ScTiMn4 [F-43m, #216], -3% biaxial strain in the (111) plane | WC | density of states within about 0.2 eV of the Fermi energy: 1.162 states/eV per atom | spin polarization around the Fermi energy: 25.66 % | max. atomic spin moment ms: 0.973 μ_B
CaNiZnAl2 [I4mm, #107] | HISS | density of states within about 0.2 eV of the Fermi energy: 0.416 states/eV per atom
Ni2In [Fd-3m, #227] | HSE06 | density of states within about 0.2 eV of the Fermi energy: 0.587 states/eV per atom
Cd3N [P-6m2, #187] | LDA | density of states within about 0.2 eV of the Fermi energy: 0.546 states/eV per atom | average band velocity magnitude at EF: 4.618 10⁵ m/s
BaY2S3 [P-3m1, #164] | HSE06 | density of states within about 0.2 eV of the Fermi energy: 0.324 states/eV per atom
hexagonal ZrO | r2SCAN+SOC | density of states within about 0.2 eV of the Fermi energy: 0.029 states/eV per atom
HfMo2VC4 [I4/mmm, #139] | r2SCAN+D3(BJ)-ATM+SOC | density of states within about 0.2 eV of the Fermi energy: 0.517 states/eV per atom
VCoGa2 [P4/mmm] | PBEsol | density of states within about 0.2 eV of the Fermi energy: 0.625 states/eV per atom | average band velocity magnitude at EF: 2.986 10⁵ m/s | VRH shear modulus G: 78.03 GPa | Young's modulus (Voigt–Reuss–Hill average): 204.4 GPa | elastic stiffness constant C11: 284.9 GPa | elastic stiffness constant C12: 101.1 GPa
Si2CGe [Pmn2_1, #31], +2.4% uniaxial strain along [010] | PBEsol | density of states within about 0.2 eV of the Fermi energy: 0.199 states/eV per atom | strain energy: 3.013 meV/atom | uniaxial stress σ (positive in tension): 1.381 GPa
PtPdNi2Si2 [P4mm, #99], +0.8% uniaxial strain along [001] | LDA | density of states within about 0.2 eV of the Fermi energy: 0.155 states/eV per atom | strain energy: 0.681 meV/atom | uniaxial stress σ (positive in tension): 2.193 GPa
Hf2PdAg [Fm-3m, #225] | PBEsol | density of states within about 0.2 eV of the Fermi energy: 1.063 states/eV per atom | average band velocity magnitude at EF: 3.897 10⁵ m/s
TiRh5 [Cmmm, #65], +2% uniaxial strain along [001], other dimensions held | PBEsol | density of states within about 0.2 eV of the Fermi energy: 1.106 states/eV per atom | strain energy: 6.741 meV/atom | uniaxial stress σ (positive in tension): 7.628 GPa
TaPd [P4/nmm, #129], -1.5% biaxial strain in the (001) plane | PBEsol+SOC | density of states within about 0.2 eV of the Fermi energy: 0.575 states/eV per atom
VMoN [P4/nmm, #129], on the lattice of NbMoN | HISS | density of states within about 0.2 eV of the Fermi energy: 0.363 states/eV per atom
BaMg6In2 [P4/mmm] | PBEsol+U | density of states within about 0.2 eV of the Fermi energy: 0.438 states/eV per atom
gamma-TiCu, +2.4% biaxial strain in the (100) plane, other dimensions held | HSE06 | density of states within about 0.2 eV of the Fermi energy: 0.469 states/eV per atom | average band velocity magnitude at EF: 4.583 10⁵ m/s | strain energy: 14.91 meV/atom | mean in-plane normal stress in the tension-positive convention: 6.578 GPa
Zr2CoRh [P4/mmm] | r2SCAN | density of states within about 0.2 eV of the Fermi energy: 0.677 states/eV per atom | average band velocity magnitude at EF: 4.159 10⁵ m/s | spin polarization around the Fermi energy: 29.70 % | max. atomic spin moment ms: 1.645 μ_B
ScNbB2 [Amm2, #38] | HSE06 | density of states within about 0.2 eV of the Fermi energy: 0.320 states/eV per atom | average band velocity magnitude at EF: 5.554 10⁵ m/s
LaCu2Zn3 [P6/mmm] | PBEsol+SOC | density of states within about 0.2 eV of the Fermi energy: 0.505 states/eV per atom
HfTiZn4Al2 [P-6m2, #187] | r2SCAN+SOC | density of states within about 0.2 eV of the Fermi energy: 0.627 states/eV per atom
TiTaWGa [F-43m], on the lattice of TiTaWAl | PBEsol (remark: doubtful: the average over energy may be far from the value at the Fermi level itself, and can even change the other way) | density of states within about 0.2 eV of the Fermi energy: 0.407 states/eV per atom
BaCdIn3 [I-4m2, #119] | SG4 | density of states within about 0.2 eV of the Fermi energy: 0.343 states/eV per atom
K2AuBr2Cl2 [Cmmm, #65], -1% biaxial strain in the (001) plane | PBEsol | density of states within about 0.2 eV of the Fermi energy: 0.405 states/eV per atom | strain energy: 0.526 meV/atom | mean in-plane normal stress in the tension-positive convention: -0.332 GPa
Nb5Hf [C2/m, #12] | PBEsol | density of states within about 0.2 eV of the Fermi energy: 1.544 states/eV per atom